Calculated properties

When the reaction N-H* + AlH3(NMe3) → N-AlH2(NMe3)* + H2 (first ligand exchange) on AlN(10-10), with one NH2 on each top Al and one H on each top N (0.93 nm² cell) is calculated with HSE06-D3(BJ)//r2SCAN+rVV10 (remark: not checked against measurements; other bonds change too), the E(separated products) − E(separated reactants) is -1.89 eV, the E(adsorbed products before desorption) − E(separated reactants) is -1.96 eV and the volatile by-product desorption energy is 0.08 eV.
We ran HSE06 on r2SCAN geometries on a Zn atom (bonded to 4 O at 1.92 to 2.04 Å) in amorphous In-Ga-Zn-O (In:Ga:Zn = 2:1:3) (undefected host, quenched structure no. 7) (remark: such values missed their lab check; a learned potential made the glass) and found that its C_Q (e²qQ/h) of ⁶⁷Zn is 20.0 MHz.
When the etch reaction SnF4(s) + 3 HCOOH(g) → SnF(HCOO)3(g) + 3 HF(g) of bulk SnF₄ crystal (I4/mmm) is calculated with HSE06-D3(BJ)//r2SCAN+rVV10 (remark: only r2SCAN+rVV10 has a lab check's verdict), the total reaction energy per atom removed is 1.33 eV.
We ran HSE06 on a Pd_B center in zincblende BN (remark: less sure for a partly filled d or f shell; the host's gap may be too narrow) and found that its (+2/+1) thermodynamic transition level above the valence band edge is 0.31 eV, its (+2/+1) thermodynamic transition level below the conduction band edge is 5.48 eV, its (+1/0) thermodynamic transition level above the valence band edge is 1.26 eV, its (+1/0) thermodynamic transition level below the conduction band edge is 4.53 eV, its (0/-1) thermodynamic transition level above the valence band edge is 3.25 eV and its (0/-1) thermodynamic transition level below the conduction band edge is 2.54 eV.
We ran PBEsol on Zn/Ge co-doped rocksalt AlN with 4.17% Zn and 4.17% Ge on the cation sites (relaxed lattice parameters and positions (zero stress), one Al₄₄Zn₂Ge₂N₄₈ SQS, no configurational averaging) (remark: not checked against measurements) and found that its cell length a is 4.064 Å.
We ran ωB97X-D3(BJ) on the gas-phase oxidative addition TaHCp2 + HCl → TaH2Cp2Cl (remark: the path may end in a higher isomer of the product) and found that its ΔrS(298 K, 1 bar) is -162.4 J/(mol K) and its zero-point energy difference (products minus reactants) is 16.2 kJ/mol.
When the aqueous conversion of [Ti(C7H5O3)(OH)(H2O)3]²⁺ (distorted octahedral, singlet, ligand bound by 1 carboxyl O and 1 phenolic O, protonated at carboxyl O) to [TiO(C7H6O3)(H2O)4]²⁺ (octahedral, singlet, ligand bound by 1 carboxyl O, protonated at carboxyl O and phenolic O) (balanced by liquid water; ligand, in any protonation state: salicylate) is calculated with ωB97M-V/SMD//B3LYP-D4 with no outer waters (remark: not checked against measurements), the ΔG° at 25 °C is 19.0 kJ/mol.
We ran transition-state theory on PBEsol on a single Mg adatom at an A step (with a square microfacet) of Pd(111) (remark: the same calculation in r2SCAN+rVV10 missed its lab check on barriers; the prefactor is assumed, and may be tenfold off) and found that its rate constant k(25 °C) per path for descent of the step by the exchange mechanism is 2800 s⁻¹, its rate constant k(100 °C) per path for descent of the step by the exchange mechanism is 180000 s⁻¹, its rate constant k(250 °C) per path for descent of the step by the exchange mechanism is 2.1e+07 s⁻¹ and its rate constant k(400 °C) per path for descent of the step by the exchange mechanism is 3e+08 s⁻¹.
We ran r2SCAN on Nᵢ-V_Rh in Rh₂Si (No. 62) (vacant Rh 4c position whose closest neighbor is Si, 2.47 Å away) (remark: not checked against measurements) and found that its formation energy above that of the most favorable N site, at the Rh-rich extreme where the formation energy of a native defect falls to zero is 1.95 eV, its formation energy above that of the most favorable N site, at the Si-rich extreme where the formation energy of a native defect falls to zero is 0.00 eV and its ΔEf relative to the most stable N site (midpoint chemical potentials) is 0.00 eV.
We ran r2SCAN+rVV10 on a C atom (bonded to H and 2 C; one of 5 alike) of intact adsorbed aniline on hydroxylated anatase TiO₂(001) surface (4.7 terminal OH/nm²) (surface coverage 0.78 nm⁻²) (remark: the real surface's full reconstruction is left out) and found that its bonded C–H distance is 1.08 Å, its C-C bond distance is 1.39 Å and its height above the topmost non-hydrogen atom of the adsorbate-free surface is 1.4 Å.
When randomly placed Pd atoms on Mo sites in Mo (Im-3m) (3.0 per 100 lattice sites) is calculated with PBEsol, the d_min(Pd–Pd) is 2.80 Å, the shortest Pd–Mo distance is 2.69 Å and the d_min(Mo–Mo) is 2.60 Å.
When the reaction H* + H* → H2(g) (recombinative desorption) at two bonded surface atoms (Ga-H and P-H) on otherwise bare GaP(110) surface (simulation box cross-sectional area: 1.25 nm2) is calculated with RPBE//r2SCAN+rVV10 (remark: not checked against measurements), the ΔE_rxn (to separated products) is 0.18 eV.
When gallium at the silicon position neighboring vanadium at the silicon position in 4H-SiC (ground-state configuration in each charge state) is calculated with HSE06 (remark: the pair may not be bound; not checked against measurements), the V_rel (q = -2, EF = VBM) is 11.1 Å^3, the defect relaxation volume in charge state -2 at EF = E_CBM is 10.3 Å^3, the dΔE_f/dε for (001) in-plane biaxial strain (positive in tension), q = -2, εF = 0 at the VBM is -268 meV/% and the strain derivative of the defect formation energy under uniaxial tension along [100], charge state -2, Fermi level at the VBM is -106 meV/%.
We ran r2SCAN+rVV10 on a single Re adatom on Pt(111) (remark: this method missed its lab check on metal adatoms; the program warned about an electronic state) and found that its Eb of the adatom relative to the free atom (negative = bound) is -5.213 eV.
We ran r2SCAN ΔSCF on r2SCAN+rVV10 geometries on a C atom (bonded to O and W, and to N of the surface) of intact adsorbed W(CO)6 on clean GaN(101̄0) (surface coverage 1.01 nm⁻²) (remark: its lab check passed, but had no case like this; at best metastable, as a reacted form is lower; less sure, as electrons probably drifted into a level that the hole pulls down) and found that its EB(C 1s) (adsorbate-free surface E_vac = 0, calibrated to one experimental line) is 291.80 eV.
We ran r2SCAN+rVV10//rev-vdW-DF2 on the reaction Ru(C2H5)Cp(CO)2* + O* → Ru(CH3CH)Cp(CO)2* + OH* on Ru(10-15) precovered with 5.9 O per nm² (slab area 1.69 × 10⁻¹⁴ cm² per cell) (remark: the same calculation in rev-vdW-DF2 missed its lab check on clean surfaces' barriers; the layer rearranges into a higher form than its reference, and a lower one may exist; the search may have missed a lower arrangement of the layer; the clean surface's cell may differ in width; it binds differently on the clean surface) and found that its ΔEa,app (covered − clean), with gas-phase reference states is 0.35 eV.
We ran rev-vdW-DF2 on CH₃NH₂ adspecies on the Al termination of Ni₂Al₃(101̄1) (remark: this method missed its lab check) and found that its ΔE_ads (negative for stable adsorption) is -1.31 eV and its E_form (ref. CH₄(g), NH₃(g), H₂(g)) is -0.27 eV.
When Sr on Hf's site next to Ta on Hf's site in monoclinic HfO2 (P21/c) (charge -2, spin 1/2, about C1 symmetry, nucleus: Sr with 7 O at 2.28 to 2.47 Å, part of the defect, 3.32 Å from the atom with the most spin) is calculated with PBEsol on HSE06 geometries, the ⁸⁷Sr quadrupole coupling e²Qq/h is 39.4 MHz and the net spin within the atom's Voronoi cell is 0.001 electrons.
We ran RPBE on Ru substituting for Al at the coincidence interface of NiAl(110) with bcc Ta(110) (one solute atom per 0.70 nm², matched at 2:3 surface cells, rotated by 0°, Ta strained by 0.1% and 0.1%) (remark: not checked against measurements; an idealized interface, with no sites tried inside the Ta) and found that its segregation energy at the most stable site, relative to a substitutional site in bulk NiAl (negative = favorable segregation) is -1.00 eV.
We ran a mean-field microkinetic model on rev-vdW-DF2 (worse than guessing on published processes) on thermal ALD of MoSi2 on Si-terminated hexagonal MoSi2(10-11) from Mo(C6H6)2, then SiH3N(CH3)2 (doses: 10 Pa for 2 s then 100 Pa for 10 s, with 5 s purges) (remark: this model missed its lab check; the model has no sink for the precursor's carbon, so any that stays limits growth; no growth of MoSi2, with solid C favoured; that may be false, as this functional puts deposition too far uphill; not yet steady) and found that its net Mo GPC at 300 °C is 0.0097 atoms/nm² and its net Si GPC at 300 °C is 0.019 atoms/nm².
We ran HSE06 (partly with r2SCAN force constants) + T-matrix and Boltzmann transport on a Cr_Al center in zincblende AlP (No. 216) (defect charge +1, spin moment 2 μB, concentration 1·10²⁰ cm⁻³, neglecting scattering by free electrons and holes) (remark: the same calculation in r2SCAN missed its lab check on dopants that give free carriers; the defect's scattering is probably a little low; leaves out scattering by the defect's spin or reorientation) and found that its lattice thermal conductivity reduction at 300 K is 39 % and its additional thermal resistivity at 300 K is 6.2 m K/kW.
We ran r2SCAN on N_P-O_P in InP (defect charge of +1) and found that its avg. Bader charge (3 P sites, 5.4 Å from defect center) is -0.82 e, its atoms-in-molecules (AIM) charge of one phosphorus atom 5.5 Å from the defect's center is -0.83 e and its atoms-in-molecules (AIM) charge of one phosphorus atom 6.1 Å from the defect's center is -0.82 e.
When NO adsorbed on bare Cu2O(111) (coverage 0.81 per nm², intact) is calculated with ωB97M-V//r2SCAN+rVV10 (remark: not checked against measurements; distant slab atoms move, so it may depend on the cell's size; the surface is metastable, as it has a lower form), the binding energy to the surface (negative if bound) is -0.69 eV.
We ran PW6B95-D3(BJ)//ωB97X-D3(BJ) on RhCl₃ + BBr₃ → RhBrCl₂ + BBr₂Cl (gas-phase ligand exchange) (remark: not checked against measurements; a ground state's spin is unsure; a lower saddle may exist) and found that its TS enthalpy at 298 K relative to separated reactants (singlet pathway, step 2 of 2) is -89.5 kJ/mol.